Computed values

According to r2SCAN+rVV10 shifted to the HSE06 gap, Cu2CrSe4 (space group P-42m) has a n$_{⊥c}$ (λ = 589 nm) of 4.15 and an index of refraction along c at a wavelength of 589 nm of 2.42. At the r2SCAN level, PtRhNb$_6$ (space group Pm$\bar{3}$) shows an electric field gradient V$_{zz}$ at Nb of 8.79 ×10²¹ V/m², an EFG asymmetry parameter η at the Nb site of 0.14, a size of the Nb NMR quadrupolar coupling C$_Q$ of 68.0 MHz, a highest Nb NQR frequency of 11.3 MHz, an electric field gradient V$_{zz}$ at Rh of 0.00 ×10²¹ V/m² and an electric field gradient V$_{zz}$ at Pt of 0.00 ×10²¹ V/m².